1. Er$_2$Au$_2$In (space group P4/mbm): r2SCAN meta-GGA (remark: metallic, and in good metals electrons carry most of the heat) bulk over shear modulus 2.47, longitudinal sound speed 3.43 km/s, transverse sound speed 1.76 km/s, mean sound speed 1.97 km/s, Debye temperature 207 K, minimum lattice thermal conductivity 0.48 W/(m K)
2. Co$_7$Ir$_3$ (space group Amm2): r2SCAN meta-GGA (remark: metallic, and in good metals electrons carry most of the heat) bulk over shear modulus 1.93, longitudinal sound speed 5.17 km/s, transverse sound speed 2.86 km/s, mean sound speed 3.19 km/s, Debye temperature 413 K, minimum lattice thermal conductivity 1.1 W/(m K)